Q: What does r²SCAN give for Tm(SeO3)F (P21/c) (at 300 K)?
A: The upper cut-off frequency enclosing 50% of the integrated spectral thermal conductivity κ(ω) for 100 nm grains is 57 cm^-1 and the upper cut-off frequency enclosing 90% of the integrated spectral thermal conductivity κ(ω) for 100 nm grains is 224 cm^-1.

Task: estimate the r2SCAN+U result for BaCaCrF7 (P2/c).
Answer: vibrational free energy at 50 K 49 meV atom⁻¹, vibrational free energy at 100 K 47 meV atom⁻¹, vibrational free energy at 200 K 34 meV atom⁻¹, vibrational free energy at 298 K 12 meV atom⁻¹, vibrational free energy at 600 K -94 meV atom⁻¹ and vibrational free energy at 1000 K -292 meV atom⁻¹

Task: estimate the r²SCAN result for Sm3GaO6 (Cmc21).
Answer: root mean square displacement (RMSD) of Sm along the crystallographic a axis at 298 K 0.066 Å, rms vibrational amplitude of Sm in the b direction at 298 K 0.067 Å, rms vibrational amplitude of samarium in the c direction at 298 K 0.065 Å, root mean square displacement (RMSD) of Ga along the crystallographic a axis at 298 K 0.075 Å, rms vibrational amplitude of Ga in the b direction at 298 K 0.068 Å and rms vibrational amplitude of gallium in the c direction at 298 K 0.060 Å

Task: estimate the HSE06+SOC result for electrons in ordered Sr0.2Ca0.8Se (C2/m).
Answer: thermoelectric power at 300 K and a carrier density of 1e+18 cm⁻³ -487 μV K⁻¹, thermoelectric power at 300 K and a carrier density of 1e+19 cm⁻³ -292 μV K⁻¹, thermoelectric power at 300 K and a carrier density of 1e+20 cm⁻³ -119 μV K⁻¹ and thermoelectric power at 300 K and a carrier density of 1e+21 cm⁻³ -29 μV K⁻¹

Task: estimate the HSE06+SOC result for holes in CaSb2O4 (C2/m).
Answer: thermoelectric power at 300 K and a carrier density of 1e+18 cm⁻³ 566 μV K⁻¹, thermoelectric power at 300 K and a carrier density of 1e+19 cm⁻³ 368 μV K⁻¹, thermoelectric power at 300 K and a carrier density of 1e+20 cm⁻³ 175 μV K⁻¹ and thermoelectric power at 300 K and a carrier density of 1e+21 cm⁻³ 46 μV K⁻¹

Task: estimate the r²SCAN result for petedunnite (CaZnSi2O6) (C2/c) (remark: without LO-TO splitting).
Answer: highest phonon wavenumber at q = 0 (without LO–TO splitting) 1051 cm^-1

Q: What does r²SCAN give for Y5ScN6 (C2/m) (at a temperature of 600 K)?
A: The frequency ω at which the normalized cumulative κ_L reaches 50% is 89 cm^-1 and the frequency ω at which the normalized cumulative κ_L reaches 90% is 283 cm^-1.

Task: estimate the r2SCAN+rVV10 and r2SCAN result for Al2SeS2 (I41md).
Answer: mean LO phonon frequency ω_LO 45 meV